compound, space group, functional, electron effective mass m* [m_0]
Al2HfMoO8, Cm, WC, 1.97